DFT results

Crystal  Space group  Case  experimental value  Theory  Remark  Result
Au2 Ni4 Sn7 (100) surface  C2/m  6.6 Å thick film  -  r2SCAN+rVV10  -  density of states within about 0.2 eV of the Fermi energy 0.619 states/eV per atom
Cd2 Hg1 Se2 Te1 (010) surface  Cm  8.8 Å thick film  -  SG4  doubtful: it includes the strain energy of another functional's geometry  E_surf 0.21 J m-2
chalcopyrite CdSiAs2  -  -  a = 5.884, c = 10.882 Å (chalcopyrite, 298 K)  r²SCAN  -  a 5.924 Å; lattice parameter c 10.93 Å
Pd1 Rh2 Se4  I41/amd  neutral vacant rhodium site, pure-element reservoirs, 28-atom supercell  -  LDA  doubtful: it includes the strain energy of another functional's geometry  energy of formation 2.12 eV